compound & space group & system & theory & lowest optical phonon at the zone centre (negative if imaginary) [cm⁻¹] \\
\hline
FePd$_2$Ti & I4/mmm, No. 139 & - & EAM (force field) & 136.6 \\
Fe$_2$Ga$_3$ & P$\bar{3}$m1, No. 164 & - & MACE-MPA-0 (machine-learned potential) & 95.24 \\
Cr$_7$LaO$_{12}$ & Im$\bar{3}$, No. 204 & - & MACE-MPA-0 (machine-learned potential) & -69.83 \\
Ba$_2$OSc$_2$Sn$_2$ & I4/mmm, No. 139 & - & LDA & 68.10 \\
C$_4$HfSiTa$_2$ & P3m1, No. 156 & - & HSE06 & 65.14 \\
AgF$_2$K & Pmma, No. 51 & - & SevenNet-0 (machine-learned potential) & -134.2 \\
Al$_6$CoCu$_2$Ir & P3m1, No. 156 & - & MACE-MPA-0 (machine-learned potential) & 84.49 \\
NiAgSn8 & C222 & - & PET-OMat-S (machine-learned potential) & 34.03 \\
AgCu$_3$Pd & C2/c, No. 15 & - & EAM (force field) & 29.98 \\
GeSeTe & - & 2D sheet, +0.5% biaxial strain in its plane & r²SCAN & 62.93 \\
CuIMn$_2$O$_6$ & R3, No. 146 & - & CHGNet 0.3.0 (machine-learned potential) & 72.17 \\
BePbSTe & I$\bar{4}$m2, No. 119 & - & SevenNet-l3i5 (machine-learned potential) & -334.0 \\